RPBE on r2SCAN geometries predicts that In at an W site in a-Ni<sub>55</sub>W<sub>45</sub> (averaged over the different sites) (remark: the same calculation in r2SCAN missed its lab check; a learned potential made the glass; some hops end in hardly any well; only 1 site gave a value; sites were chosen for an easy hop of the host's atom) has an excess activation energy of vacancy-mediated hopping over W's own (hop barrier difference less vacancy binding) of -1.39 eV.